Simulation summary

## wurtzite aluminium nitride
PBEsol+D3 results
hole mass (harmonic mean over directions): 0.643 m_e

## BeLiPS$_{4}$ (No. 82)
rVV10 results
hole mass (harmonic mean over directions): 1.145 m_e

## Si$_{2}$As$_{2}$O (No. 36)
PBEsol results
hole mass (harmonic mean over directions): 0.602 m_e
shear modulus (Hill average): 29.86 GPa
Young's modulus (Hill average): 68.33 GPa
Poisson's ratio (Hill average): 0.144
longitudinal speed of sound in a polycrystal: 4.386 km/s

## YGaN$_{2}$ (No. 115)
PBE results
hole mass (harmonic mean over directions): 1.361 m_e